DFT results

According to DFT-r2SCAN, the Ti_Ru-B_i pair in Ru (P6_3/mmc, No. 194) (96-site supercell, 3.57 Å apart, sharing 2 host neighbours, B beside 6 Ru) has a d_min(B-Ru) of 2.01 angstrom.